Calculated properties

Crystal	Space group	System	Method	Remark	Result
(101) AuGaSe$_{2}$ surface	P4$_{2}$/m, No. 84	thickness t = 4.4 Å	EV93	-	ionisation energy 5.20 eV
Hf2TiO6	P42/mnm	Zr substituting for Ti, 1 in 4	HISS+SOC	-	calculated widest band gap in the vicinity of the Fermi level 5.203 eV; calculated HOMO-LUMO gap 5.203 eV
(110) PtPd$_{4}$ surface	I4/m, No. 87	thickness t = 8.7 Å	HSE06	-	calculated electronic band gap 0.00 eV
Sc$_{2}$Te$_{3}$ (scandium sesquitelluride)	Fddd, No. 70	(100) slab, thickness t = 8.1 Å	r2SCAN	-	ionisation energy 5.17 eV
HfScNi$_{2}$Al$_{10}$	I4/mmm, No. 139	-	PET-OMat-S (machine-learned potential)	-	volume per atom 16.3 Å³ per atom
(010) TiCo$_{3}$Al$_{2}$ surface	Cmmm, No. 65	thickness t = 12.2 Å	r2SCAN	-	specific surface energy 2.45 J m-2
(11-20) MnMoP$_{2}$ surface	P6$_{3}$/mmc, No. 194	thickness t = 8.0 Å	PBEsol	doubtful	electron work function 4.62 eV
(001) ScSbO$_{4}$ surface	P2$_{1}$/c, No. 14	thickness t = 10.5 Å	HSE06	-	calculated lowest direct bandgap 3.869 eV
Hf3NbPt4Ge4	Pm	-	r2SCAN	-	crystallographic density D$_{x}$ 14.22 g cm⁻³; mean nearest-neighbor separation 2.571 angstrom; unit cell dimension a 6.566 angstrom; unit-cell parameter b 3.961 angstrom; c 7.632 angstrom; β (conventional cell) 90.21 deg
In$_{2}$Ga$_{4}$AsSb$_{5}$	P3m1, No. 156	-	TPSSh	-	calculated HOMO-LUMO gap 0.178 eV
(110) ordered Mg$_{0.2}$Cd$_{0.8}$O surface	I4/mmm, No. 139	thickness t = 9.3 Å	HSE06	-	E$_{vac}$ − E$_{CBM}$ 3.97 eV
ordered ZnSn$_{0.5}$Si$_{0.5}$As$_{2}$	I-4, No. 82	-	DD-RSH-CAM	-	calculated widest band gap in the vicinity of the Fermi level 1.266 eV; calculated HOMO-LUMO gap 1.266 eV
AgSn$_{2}$Sb$_{3}$	Cc, No. 9	neutral missing Sb atom (site 3 of 3), 36-atom supercell	PBEsol	-	N(E) within ~0.4 eV of E$_{F}$ 0.248 states/eV per atom
CsLaTe$_{2}$	P6$_{3}$/mmc, No. 194	-	PBEsol	-	calculated widest band gap in the vicinity of the Fermi level 1.586 eV; calculated HOMO-LUMO gap 1.586 eV
ordered AlAs$_{0.5}$Sb$_{0.5}$	R-3m, No. 166	-	PBEsol	-	second-order elastic constant C$_{13}$ 54.02 GPa; second-order elastic constant C$_{33}$ 127.7 GPa; second-order elastic constant C$_{44}$ 34.46 GPa; Hill-averaged Poisson ratio 0.320; longitudinal sound velocity v$_{l}$ (polycrystalline) 4.837 km/s; polycrystalline shear wave velocity 2.489 km/s
(010) Ba$_{2}$SrAg surface	Pnma, No. 62	thickness t = 11.1 Å	BLYP	-	N(E) within ~0.2 eV of E$_{F}$ 0.957 states/eV per atom
BaPd2P2	Cmme	-	HSE06	-	N(E) within ~0.4 eV of E$_{F}$ 0.430 states/eV per atom
Cs2PtHgBr6	I4/mmm	(100) surface, 15.6 Å film	SCAN+rVV10	-	calculated lowest direct bandgap 1.222 eV
ordered Hf$_{0.5}$Zr$_{0.5}$S$_{2}$	-	neutral missing Hf atom in a sheet, 24-atom supercell	PBEsol	-	E$_{vac}$ − E$_{CBM}$ 5.24 eV
HfSn$_{3}$S$_{3}$Se$_{5}$	P3m1, No. 156	neutral Se-on-Sn antisite (site 3 of 3), 36-atom cell, chemical potentials of the pure elements	vdW-DF-cx	doubtful: it includes the strain energy of another functional's geometry	E$_{form}$ 1.78 eV
Fe$_{4}$Pt$_{3}$Pd	P4/mmm, No. 123	neutral missing Pd atom, 32-atom cell, chemical potentials of the pure elements	PBEsol	-	E$_{form}$ 2.28 eV
Ga$_{7}$P$_{2}$As$_{5}$	I-4m2, No. 119	neutral Ga-on-P antisite, 28-atom supercell	r2SCAN	-	mean outward relaxation of the nearest neighbours around the defect 0.070 angstrom; maximum host-atom displacement 0.072 angstrom
chalcopyrite cadmium silicon diarsenide	-	Sb at the Cd position, substituted fraction x = 1/8	SevenNet-0 (machine-learned potential)	-	substitution energy E$_{sub}$ 0.49 eV
(100) ordered Cs$_{0.5}$Rb$_{0.5}$BiS$_{2}$ surface	C2, No. 5	thickness t = 15.7 Å	PBEsol	-	ionisation energy 4.47 eV